With DFT (r2SCAN), we obtain for Ag on Ga's site in zinc-blende GaAs (F-43m) (charge -2) (remark: such values missed their lab check; one k-point can split like atoms by about 0.3 eV) an initial-state As 3d binding-energy shift from the perfect crystal (mean over 4 atoms 2.5 Å from the defect's centre) of -0.99 eV.